Simulation summary

r²SCAN+rVV10 with HSE06 band edges run on Ba2ZnSb2(011) covered by sodium azide (01-12), coincidence cell 2 finished: VBM of NaN3 relative to Ba2ZnSb2 = -2.97 eV, CBM of NaN3 relative to Ba2ZnSb2 = 1.65 eV
r²SCAN+rVV10 with HSE06 band edges run on F-43m GaAs(100) on I-42d SiO2(001) finished: VBM of GaAs relative to SiO2 = 3.93 eV, CBM of GaAs relative to SiO2 = -2.59 eV
r²SCAN+rVV10 with HSE06 band edges run on yttrium orthovanadate (100) covered by potassium azide (100) finished: VBM of KN3 relative to YVO4 = 1.42 eV, CBM of KN3 relative to YVO4 = 2.49 eV
r²SCAN+rVV10 with HSE06 band edges run on rhombohedral copper aluminum oxide (01-12) covered by tungsten diselenide (0001) finished: VBM of WSe2 relative to CuAlO2 = 0.677 eV, CBM of WSe2 relative to CuAlO2 = -1.40 eV
r²SCAN+rVV10 with HSE06 band edges run on tungsten diselenide (0001) covered by cobalt sulfarsenide (010) finished: VBM of CoAsS relative to WSe2 = -0.857 eV, CBM of CoAsS relative to WSe2 = -0.488 eV
r²SCAN+rVV10 with HSE06 band edges run on tin dioxide (110) covered by cubic cadmium selenide (110) finished: VBM of CdSe relative to SnO2 = 2.02 eV, CBM of CdSe relative to SnO2 = 0.560 eV
r²SCAN+rVV10 with HSE06 band edges run on Fm-3m KF(100) on I41/a CaMoO4(001) finished: VBM of KF relative to CaMoO4 = -1.28 eV, CBM of KF relative to CaMoO4 = 2.30 eV
r²SCAN+rVV10 with HSE06 band edges run on R-3c LaAlO3(11-20) on I-42d CuGaSe2(110), fit 2 finished: VBM of LaAlO3 relative to CuGaSe2 = -3.27 eV, CBM of LaAlO3 relative to CuGaSe2 = 0.612 eV